Computed values

uncovered (111) face of rhodium, Zn atom (in C2H5Zn; bonded to C, and to 3 Rh of the surface) of reacted ZnEt2 (split into C2H5Zn (on Rh) and C2H5 (on Rh)), coverage 1.01 per nm² by r2SCAN+rVV10 (remark: other products may be lower) -> Zn–C bond length 1.96 Å, min. Zn-Rh bond length (to surface) 2.56 Å, d_max(Zn–Rh) to the surface 2.59 Å, z − z(top heavy atom of the adsorbate-free surface) 2.1 Å
bare RuAl(110) surface, Zn atom (bonded to 2 C, and to 2 Al and 2 Ru of the surface) of intact adsorbed ZnEt2, coverage 1.00 per nm² by r2SCAN+rVV10 (remark: at best metastable, as a reacted form is lower) -> Zn–C bond length 2.01 Å, min. Zn-Al bond length (to surface) 2.57 Å, d_max(Zn–Al) to the surface 2.59 Å, min. Zn-Ru bond length (to surface) 2.64 Å, d_max(Zn–Ru) to the surface 2.65 Å, z − z(top heavy atom of the adsorbate-free surface) 1.9 Å